Calculated properties

- the gas-phase dissociation AlCl2(OMe) → AlCl2 + OCH3: r2SCAN-D4//ωB97X-D3(BJ) (remark: not checked against measurements) BDE at 0 K 4.53 eV
- the gas-phase dissociation YOCl → YO + Cl: r2SCAN-D4//ωB97X-D3(BJ) (remark: not checked against measurements) BDE at 0 K 4.75 eV
- gas-phase dissociation NHiPr → iPr + NH, parent molecule: isopropylaminyl radical: B2GP-PLYP-D3(BJ)//ωB97X-D3(BJ) (remark: not checked against measurements) BDE at 0 K 3.22 eV
- gas-phase dissociation AlMe2(OMe) → AlMe(OMe) + CH3: CCSD(T)//ωB97X-D3(BJ) (remark: not checked against measurements) BDE at 0 K 3.53 eV
- the gas-phase dissociation NbOF → NbO + F: ωB97M-V//ωB97X-D3(BJ) (remark: not checked against measurements) BDE at 0 K 5.86 eV
- gas-phase dissociation Zr(NEt2)4 → Zr(NEt2)3 + NEt2: B2GP-PLYP-D3(BJ)//ωB97X-D3(BJ) (remark: not checked against measurements) BDE at 0 K 3.92 eV
- Ti(NH2)2 + Cl channel of gas-phase TiCl(NH2)2 dissociation: B2GP-PLYP-D3(BJ)//ωB97X-D3(BJ) (remark: not checked against measurements) BDE at 0 K 5.06 eV
- gas-phase dissociation SnH3(OMe) → SnH3 + OCH3: PBE0-D3(BJ)//ωB97X-D3(BJ) (remark: not checked against measurements) BDE at 0 K 3.06 eV
- Ir–N2 bond cleavage in gas-phase Ir(N2): CCSD(T)//ωB97X-D3(BJ) (remark: not checked against measurements) BDE at 0 K 0.92 eV
- gas-phase dissociation GeMe3(iPr) → GeMe2(iPr) + CH3: PBE0-D3(BJ)//ωB97X-D3(BJ) (remark: not checked against measurements) BDE at 0 K 3.34 eV
- the gas-phase dissociation Sn(OEt) → Sn + OEt: B2GP-PLYP-D3(BJ)//ωB97X-D3(BJ) (remark: not checked against measurements; an atom's spin-orbit lowering may be too small; a structure keeps a stray imaginary mode) BDE at 0 K 3.21 eV
- WF3Cl2 + Cl channel of gas-phase WF3Cl3 dissociation: CCSD(T)//ωB97X-D3(BJ) (remark: not checked against measurements; some of this molecule's thresholds have a large triples correction) BDE at 0 K 2.59 eV